{"formula": "diamond cubic Si", "sg": "Fd-3m", "case": "N on Si's site next to Se on Si's site, charge 0, spin 1/2, about C3v symmetry, nucleus: Si with 4 Si at 2.36 Å, 5.88 Å from the atom with the most spin, mean of 6 alike", "xc": "DD-PBE0 on HSE06 geometries", "remark": "the cell is far too small for this state; sensitive to the k-mesh; the isotropic part lacks core polarization", "²⁹Si a_iso [MHz]": -14.8, "anisotropic part b of the silicon-29 hyperfine interaction (where A∥ = a + 2b) [MHz]": -0.39}
{"formula": "bare GaAs(110)", "case": "I atom (bonded to Ga of the surface) of reacted SiH2I2 (split into H2ISi (on As) and I (on Ga)), coverage 0.74 per nm²", "xc": "r2SCAN on r2SCAN+rVV10 geometries", "remark": "other products may be lower", "Bader atomic charge q(I) in the electronic ground state [e]": -0.46, "Bader charge on I in the core-hole state, including the charge of the hole [e]": 0.14, "gain in QTAIM electron population of the adsorbate due to the core hole (exaggerates the charge transfer)": 0.35}
{"formula": "m-ZrO2 (-111) slab in vacuum (P21/c, 6 cation layers)", "case": "bare, doped with 1 N for O and 1 F for O per 44 Å² cell, dopants in the middle layers", "xc": "one-shot HSE06 on r2SCAN+rVV10 orbitals and geometries", "remark": "not checked against measurements; the k-mesh can miss a band edge", "ionization energy of the surface with the higher vacuum level [eV]": 7.59, "lower of the two faces' vacuum levels minus the valence band edge energy [eV]": 7.48, "electron affinity (E_vac − E_C), higher-E_vac face [eV]": 2.58, "electron affinity relative to the lower of the film's two vacuum levels [eV]": 2.46, "calculated energy band gap (counting any surface states) [eV]": 5.01}
{"formula": "Si-Ge bond breaking by F⁻(aq) in SiGe modeled as a SiH2(OH)-Ge(SiH3)3 cluster", "case": "3 further explicit waters, etchant at 1 mol/L, associative path", "xc": "PBE0-D3(BJ)/SMD//B3LYP-D4", "remark": "this method missed its lab check; the change with temperature is unreliable; ωB97M-V's barriers for Ge and SiGe are far above those from measured etch rates", "log10 of the Eyring rate constant per bond (s⁻¹) at 80 °C and 1 M etchant": 5.4}
{"formula": "bare (111) face of Pt", "case": "recoil ejection of Pt from the surface, kick along the outward normal to the Pt atom, which has 9 Pt-Pt bonds to the surface and is outermost, 0.80 nm² cell at 0 K", "xc": "r2SCAN", "remark": "this method missed its lab check on differences between elements' cohesive energies; r2SCAN probably overstates the slab's magnetism", "rigid dissociation energy for loss of neutral Pt (no atoms relaxed) [eV]": 7.06}
{"formula": "bare Cu(100)", "case": "band of the antisymmetric C-H stretch of CH3 bonded to N (2 modes per cell) at the reacting site after the step SiMe3(NMe2) → SiMe3* + NMe2*, 1.0 nm² cell", "xc": "PBEsol", "remark": "the product may have lower forms", "d_avg of the bonds involved in the stretching mode [Å]": 1.111}
{"formula": "HfO2 (polar orthorhombic, No. 29) doped with Ba and W on 6.25% and 6.25% of the cation sites respectively", "case": "stress-free, one quasi-random Hf28Ba2W2O64 cell", "xc": "r2SCAN", "remark": "not checked against measurements", "mean electronic dielectric constant": 4.78}
{"formula": "aqueous-phase Si–N bond cleavage by H2O in the silicon nitride model cluster SiF3-NHSi(NH2)3", "case": "3 further explicit waters, in pure water, associative path", "xc": "ωB97M-V/C-PCM//B3LYP-D4", "remark": "this method missed its lab check; ωB97M-V's Si-N barriers are far below those from measured etch rates", "Gibbs free energy of activation ΔG‡ at 25 °C for the greatest climb from the reactants or any previously reached minimum [kJ mol⁻¹]": 56.9, "log10 k (Eyring, per bond, k in s⁻¹, 25 °C, pure water)": 2.8}
{"formula": "γ-InSe (R3m) with 6.25 at.% of the In sublattice occupied by Si (1.1×10^21 cm^-3)", "case": "bulk layered crystal, periodic array of neutral dopants, site beside 3 Se and 1 In (in its layer's upper half, along z), at the undoped r2SCAN+rVV10 lattice, site symmetry 3m, no spin-orbit coupling", "xc": "r2SCAN on r2SCAN+rVV10 geometries", "remark": "not checked against measurements; another form is close in energy, and other methods may prefer it; one dopant per cell can't show mixed charge states", "free electrons per dopant": 1}
{"formula": "amorphous oxide with a metal composition of In:Ga:Zn = 2:1:3", "case": "O atom (bonded to 3 In at 2.09 to 2.14 Å), defect-free, quenched sample 6", "xc": "r2SCAN", "remark": "such values missed their lab check; a learned potential made the glass", "C_Q (e²qQ/h) of ¹⁷O [MHz]": 5.21, "asymmetry η_Q of the quadrupole coupling tensor": 0.31}
{"formula": "isolated O atom on the clean (10-10) surface of wurtzite-phase ZnO", "xc": "r2SCAN+rVV10", "remark": "not checked against measurements", "atomic adsorption energy with respect to the isolated atom (negative means binding) [eV]": -1.791}
{"formula": "self-standing CeO2(110) film of 8 cationic layers derived from the bulk Fm-3m fluorite structure", "case": "with 2 HCl taken up on each face per 42 Å² cell", "xc": "one-shot HSE06 on r2SCAN+rVV10 orbitals and geometries", "remark": "not checked against measurements", "surface energy (mean of both faces, relative to the crystal and free HCl at 0 K) [J/m²]": -0.08, "energy relative to bulk cubic fluorite (Fm-3m) and free HCl at 0 K [meV per cation]": -25.6, "E_ads per HCl on the clean slab (negative if exothermic) [eV]": -1.613}
{"formula": "β-Si3N4(0001) with a mixed termination of 6.0 NH and 6.0 Cl per nm²", "case": "etch step (*N)2(*NH)SiCl + HCl(g) → (*N)(*NH)SiCl2 + *NH (HCl breaking the Si-N back bond (to *N)), 1.50 nm² cell", "xc": "HSE06-D3(BJ)//r2SCAN+rVV10 with a ωB97M-V cluster correction", "remark": "not checked against measurements", "energy of adsorption before reaction (negative = favourable) [eV]": -0.15}
{"formula": "monoclinic hafnia", "case": "Si–Li defect pair (Si(Hf)–Li(i)), charge 0, spin 1/2, about C1 symmetry, nucleus: O with 1 Li at 1.90 Å and 3 Hf at 2.12 to 2.21 Å, 2.73 Å from the atom with the most spin", "xc": "HSE06", "remark": "this charge is never the stable one", "integrated p spin density inside the atomic PAW sphere [electrons]": 0.019}
{"formula": "surface step CH2CCH* → CH2C* + CH* on molybdenum/silicon-terminated tetragonal MoSi2(110)", "xc": "r2SCAN+rVV10//rev-vdW-DF2", "remark": "not checked against measurements", "ΔE of reaction with adsorbates at infinite separation [eV]": -1.05}
{"formula": "polar orthorhombic (Pca21) ZrO2 with Sr on 3.12% of the cation sites, compensating vacancies on 1.56% of the O sites and uncompensated vacancies on 3.12% of the O sites", "case": "stress-free, one quasi-random Zr31SrO61 cell, single domain, axis 1 the long one and 3 along the polarization as counted from fluorite", "xc": "HSE06", "remark": "not checked against measurements", "elastic stiffness constant C11 [GPa]": 325, "elastic stiffness constant C22 [GPa]": 368, "elastic stiffness constant C33 [GPa]": 366, "elastic stiffness constant C23 [GPa]": 124, "elastic stiffness constant C13 [GPa]": 101, "elastic stiffness constant C12 [GPa]": 128}